magnesium titanium trioxide (MgTiO3), neutral Mg on the Ti site in a sheet, periodic cell with 30 atoms / r2SCAN (remark: doubtful) / IP 4.85 eV
scandium sesquitelluride (Sc2Te3) (R-3m), 2D sheet, number of layers: 1 / PBE+D3(BJ) / IP 5.17 eV
silver thallium selenide AgTlSe2 (R3m), (11-20)-oriented surface, 8.7 Å thick layer / PBEsol / IP 5.23 eV
layered hexagonal aluminium nitride(11-20) surface, 16.5 Å thick layer / PBEsol / IP 4.59 eV [experiment: AlN (P63mc): ionisation energy = 9.5 eV (air-exposed epitaxial film, unchanged after sputter and anneal, synchrotron ARUPS)]
ordered BiBr1.5Cl1.5, 2D sheet / PBEsol (remark: doubtful) / IP 7.40 eV
InS (P-6m2), sheet, 1 layer / HSEsol / IP 7.01 eV
PbS, sheet / HSEsol / IP 4.75 eV
lanthanum yttriate (LaYO3) (P3m1), (11-20)-oriented surface, 7.6 Å thick layer / HSE06@PBE / IP 5.35 eV
magnesium tin oxide MgSn3O4 (Pmm2), 2D sheet, 2-layer / rev-vdW-DF2 (remark: doubtful) / IP 4.97 eV
tantalum vanadium oxide TaVO5 (P21/m), (010)-oriented surface, 7.4 Å thick layer / PBEsol / IP 6.66 eV
ordered Hf0.25Zr0.5Ti0.25S2 (Amm2), 2D sheet, number of layers: 1 / PBE+D3(BJ) / IP 6.43 eV
PbFCl-type yttrium oxide chloride(100) surface, 3.9 Å thick layer / PBEsol / IP 7.12 eV
elemental silicon (Si), (001)-oriented surface, 5.4 Å thick hydrogen-passivated film / PBEsol / IP 5.36 eV
B1 rubidium fluoride(001) surface, 16.8 Å thick layer / PBEsol+D3(BJ) / IP 5.41 eV
GeSc2Te4 (I-4m2), (100) surface, 5.9 Å film / LDA / IP 5.15 eV
HAlO2 (Pa-3), (001) surface, 9.5 Å film / HSE06@PBE / IP 8.27 eV